First-principles data

compound, space group, case, theory, result
ordered In₁.₅Ga₀.₅O₃, "R3̄, #148", "(101̄1) face, terminated by half a layer of Ga over O", r2SCAN, occupied surface-state level above the bulk VBM 1.08 eV; direction-averaged surface stress (tensile positive) 0.8 N/m
Y₃CuSnS₇, "P6₃, #173", "(112̄0) face, terminated by half a layer of Cu₂Sn₂S₂ over YS₂", r2SCAN, occupied surface-state level above the bulk VBM 0.43 eV; direction-averaged surface stress (tensile positive) 0.0 N/m
AgB₂S₄O₁₆, "P1̄, #2", "(110) face, terminated by O over half a layer of O, S (out of SO), O (out of SO), half a layer of O, O, B, S, O and O", r2SCAN, occupied surface-state level above the bulk VBM 0.54 eV; direction-averaged surface stress (tensile positive) -0.3 N/m
C₃₀H₂₈CuN₈O₆S₂, "P1̄, #2", "(11̄1) face, terminated by H (out of C₂H₂) over H (out of CH), O, half a layer of C₄H₆, H, C (out of CH), H, H₂N, C₂H (out of C₂H₂) and C", r²SCAN+rVV10, occupied surface-state level above the bulk VBM 0.31 eV; direction-averaged surface stress (tensile positive) 0.1 N/m
MgTi₂O₄, "I4₁/a, #88", "(110) face, terminated by half a layer of Mg over O", r²SCAN+U, occupied surface-state level above the bulk VBM 0.27 eV; direction-averaged surface stress (tensile positive) 0.6 N/m
ordered Hf₀.₅Zr₀.₅O₂, "I4₁/a, #88", "(114) face, terminated by 4 O over HfZr", r2SCAN, occupied surface-state level above the bulk VBM 1.05 eV; direction-averaged surface stress (tensile positive) 4.2 N/m
Mg2InPN4, Pmn21, "(110) surface, ending in In over N", r2SCAN, occupied surface-state level above the bulk VBM 0.23 eV; depth of empty surface states below the conduction band minimum 0.38 eV; direction-averaged surface stress (tensile positive) 0.1 N/m
La3Au3Sb4, I-43d, "(110) surface, ending in half a plane of Sb over LaAu", r²SCAN+rVV10, occupied surface-state level above the bulk VBM 0.19 eV; depth of empty surface states below the conduction band minimum 0.22 eV; direction-averaged surface stress (tensile positive) 1.7 N/m
Rb₂PtC₂, "P3̄m1, #164", "(213̄0) face, terminated by Rb over PtC₂", r2SCAN, occupied surface-state level above the bulk VBM 0.82 eV; direction-averaged surface stress (tensile positive) 0.2 N/m
scandium aluminate perovskite, -, "(001) face, terminated by O over 2 O and Sc", r2SCAN, occupied surface-state level above the bulk VBM 0.10 eV; depth of empty surface states below the conduction band minimum 0.77 eV; direction-averaged surface stress (tensile positive) 6.1 N/m
brannerite-type CuV2O6, C2/m, "(010) surface, ending in CuV2O6 over CuV2O6", r2SCAN, occupied surface-state level above the bulk VBM 0.35 eV; depth of empty surface states below the conduction band minimum 0.15 eV; direction-averaged surface stress (tensile positive) 1.3 N/m
Y₂ScCrS₆, "P2₁/c, #14", "(111) face, terminated by S over 3 S", r2SCAN, occupied surface-state level above the bulk VBM 0.11 eV; direction-averaged surface stress (tensile positive) 0.8 N/m